{"compound": "amorphous InGaZnO4 of low density (4.75 g/cm³)", "system": "O atom (bonded to 2 In and 1 Ga; 3.42 Å from the defect) at interstitial H (charge +1; as a hydroxyl; nearest metals Zn at 2.6 Å, In at 2.6 Å, In at 2.7 Å, Ga at 3.3 Å and Ga at 3.6 Å)", "method": "HSE06 on r2SCAN geometries", "remark": "such values missed their lab check; a learned potential made the glass; includes a lasting rearrangement of the glass", "¹⁷O quadrupole coupling C_Q (eQV_zz/h) [MHz]": 6.41}
{"compound": "amorphous In-Zn oxide (In:Zn = 5:1)", "system": "O atom (bonded to 3 In; 3.45 Å from the defect) at an O vacancy holding one H (charge +1; as H on metal; the missing O was bonded to 4 In; nearest metals In at 2.0 Å, In at 2.2 Å, In at 2.8 Å, In at 3.0 Å and In at 3.6 Å)", "method": "LAK on r2SCAN geometries", "remark": "such values missed their lab check; a learned potential made the glass", "¹⁷O quadrupole coupling C_Q (eQV_zz/h) [MHz]": 3.47}
{"compound": "amorphous In-Ga-Zn oxide (In:Ga:Zn = 1:1:2)", "system": "O atom (bonded to 1 In, 1 Ga and 2 Zn at 1.88 to 2.31 Å), defect-free, quenched sample 5", "method": "LAK on r2SCAN geometries", "remark": "such values missed their lab check; a learned potential made the glass; the sign means little, as η is near 1", "¹⁷O quadrupole coupling C_Q (eQV_zz/h) [MHz]": -3.19}
{"compound": "amorphous In-Ga oxide (In:Ga = 3:1)", "system": "O atom (bonded to 2 In and 1 Ga; 3.60 Å from the defect) at an O vacancy (charge 0; the missing O was bonded to 4 In; nearest metals In at 1.9 Å, In at 2.1 Å, In at 2.3 Å, In at 3.0 Å and Ga at 3.2 Å)", "method": "DFT (r2SCAN)", "remark": "such values missed their lab check; a learned potential made the glass; it may ionize in a larger cell", "¹⁷O quadrupole coupling C_Q (eQV_zz/h) [MHz]": 4.36, "electric field gradient asymmetry parameter": 0.84}
{"compound": "amorphous mixed oxide of indium, gallium and zinc in the atomic proportions 2:1:1", "system": "O atom (bonded to 2 In, 1 Ga and 1 Zn at 1.85 to 2.31 Å), defect-free, quenched sample 4", "method": "HSE06 on r2SCAN geometries", "remark": "such values missed their lab check; a learned potential made the glass; the sign means little, as η is near 1", "¹⁷O quadrupole coupling C_Q (eQV_zz/h) [MHz]": -2.25}
{"compound": "amorphous mixed oxide of indium, gallium and zinc in the atomic proportions 4:1:1", "system": "O atom (bonded to 4 In; 2.64 Å from the defect) at an O vacancy holding two H (charge +2; as one H on metal and a hydroxyl; the missing O was bonded to 3 In and 1 Ga; nearest metals In at 2.2 Å, In at 2.2 Å, In at 2.3 Å, Ga at 2.4 Å and In at 3.1 Å)", "method": "DFT (r2SCAN)", "remark": "such values missed their lab check; a learned potential made the glass", "¹⁷O quadrupole coupling C_Q (eQV_zz/h) [MHz]": -2.16, "electric field gradient asymmetry parameter": 0.58}
{"compound": "amorphous In-Ga oxide (In:Ga = 1:2)", "system": "O atom (bonded to 1 In and 2 Ga; 2.76 Å from the defect) at interstitial H (charge +1; as a hydroxyl; nearest metals Ga at 2.4 Å, In at 2.5 Å, Ga at 2.6 Å, In at 2.7 Å and Ga at 2.8 Å)", "method": "LAK on r2SCAN geometries", "remark": "such values missed their lab check; a learned potential made the glass", "¹⁷O quadrupole coupling C_Q (eQV_zz/h) [MHz]": 3.76}
{"compound": "amorphous In-Ga-Zn oxide (In:Ga:Zn = 1:3:2)", "system": "O atom (bonded to 1 In and 2 Ga; 3.07 Å from the defect) at interstitial H (charge +1; as a hydroxyl; nearest metals Ga at 2.4 Å, In at 2.7 Å, In at 2.7 Å, Ga at 3.0 Å and Zn at 3.3 Å)", "method": "LAK on r2SCAN geometries", "remark": "such values missed their lab check; a learned potential made the glass", "¹⁷O quadrupole coupling C_Q (eQV_zz/h) [MHz]": 5.19}